Calculated properties

M-EuTaO4; DFT (r2SCAN); electron effective mass 16.00 m_e
CaCl2F2 (C2/m); r²SCAN+rVV10; electron effective mass 2.70 m_e
F6 Hf1 In2 (P-3m1, #164); r²SCAN+rVV10; electron effective mass 0.63 m_e
F6 Mg1 Pt1 (R-3, #148); DFT (r2SCAN); electron effective mass 5.60 m_e
Fr2 Se2 Zn1 (Ibam, #72); r²SCAN+rVV10; electron effective mass 0.22 m_e
KTlMgF4 (I4mm); DFT (r2SCAN); electron effective mass 0.61 m_e
CuZn2SbSe4 (I-42m); r²SCAN+rVV10; electron effective mass 0.69 m_e
PdCl5 (P-1); r²SCAN+rVV10; electron effective mass 2.60 m_e